Computed values

TiSi2 (Strukturbericht C54), (101) twin boundary, S on Si site, one solute per 0.80 nm² of boundary, lattice parameters ordered a < b < c by DFT (PBEsol) (remark: not checked against measurements) => segregation energy from a substitutional site in bulk TiSi2 (negative if bound) (most stable site) 0.15 eV